## Ti4Ag3 in I4/mmm
r2SCAN results
real part of the relative permittivity at 633 nm: -2.9
dielectric loss factor ε″ at 633 nm wavelength: 29

## AuAg2Ca2 in No. 12
r2SCAN results
real part of the relative permittivity at 633 nm: -6.8
dielectric loss factor ε″ at 633 nm wavelength: 12

## Sn5Ru2Sc4 in No. 10
r2SCAN results
real part of the relative permittivity at 633 nm: -1.2
dielectric loss factor ε″ at 633 nm wavelength: 22

## Ga2Zn2ScTh in No. 164
r2SCAN results
real part of the relative permittivity at 633 nm: -1.5
dielectric loss factor ε″ at 633 nm wavelength: 24

## AgRu4Hf5 in No. 123
r2SCAN results
real part of the relative permittivity at 633 nm: 4.4
dielectric loss factor ε″ at 633 nm wavelength: 20

## SrAg2Ge2 in I4/mmm
r2SCAN results
real part of the relative permittivity at 633 nm: 1.6
dielectric loss factor ε″ at 633 nm wavelength: 7.5

## SnAg3Y3Se8 in No. 166
r2SCAN+rVV10 results
real part of the relative permittivity at 633 nm: 9.8
dielectric loss factor ε″ at 633 nm wavelength: 0.73

## Co4VTi5 in No. 123
r2SCAN results
real part of the relative permittivity at 633 nm: 10
dielectric loss factor ε″ at 633 nm wavelength: 21

## Mn2NiSe4 in No. 227
r2SCAN results
real part of the relative permittivity at 633 nm: 4.4
dielectric loss factor ε″ at 633 nm wavelength: 8.7

## SnHf3 in No. 221
r2SCAN results
real part of the relative permittivity at 633 nm: -8.7
dielectric loss factor ε″ at 633 nm wavelength: 16

## Sc4GaCSb in Cmcm
r2SCAN results
real part of the relative permittivity at 633 nm: 2.2
dielectric loss factor ε″ at 633 nm wavelength: 15

## Fe4MoSc in No. 216
r2SCAN results
real part of the relative permittivity at 633 nm: -6.5
dielectric loss factor ε″ at 633 nm wavelength: 36